Computed values

CuHgSI (space group Pna2₁, no. 33); the study of doping limits (r2SCAN, against HSE06's band edges); n-type doping limit (E_CBM − EF): 0.84 eV; VBM-referenced Fermi energy at the hole-doping limit: 0.23 eV
Mg₃ZnTe₄ (space group I-42m, no. 121); the study of doping limits (r2SCAN+rVV10, against HSE06's band edges); n-type doping limit (E_CBM − EF): 0.43 eV
chalcopyrite CdGeP₂ (space group I-42d, no. 122); the study of doping limits (r2SCAN, against HSE06's band edges); n-type doping limit (E_CBM − EF): 0.01 eV; VBM-referenced Fermi energy at the hole-doping limit: -0.07 eV; doping limit (lesser of n-type and p-type): -0.07 eV
Ag₂BeSiTe₄ (space group I-4, no. 82); the study of doping limits (r2SCAN, against HSE06's band edges); n-type doping limit (E_CBM − EF): 0.96 eV; VBM-referenced Fermi energy at the hole-doping limit: -0.12 eV; doping limit (lesser of n-type and p-type): -0.12 eV
InGaBr₄ (space group P2/c, no. 13); the study of doping limits (r2SCAN, against HSE06's band edges); n-type doping limit (E_CBM − EF): 1.72 eV
Cu₂Ga₂SeS₃ (space group C2, no. 5); the study of doping limits (r2SCAN, against HSE06's band edges); n-type doping limit (E_CBM − EF): 0.65 eV; VBM-referenced Fermi energy at the hole-doping limit: -0.26 eV
HfTiO₄ (space group P2₁2₁2, no. 18); the study of doping limits (r2SCAN, against HSE06's band edges); n-type doping limit (E_CBM − EF): -0.28 eV; VBM-referenced Fermi energy at the hole-doping limit: 1.83 eV
Cu2CdSnTe2S2 (space group Fmm2); the study of doping limits (r2SCAN+rVV10, against HSE06's band edges); n-type doping limit (E_CBM − EF): 0.16 eV; VBM-referenced Fermi energy at the hole-doping limit: -0.11 eV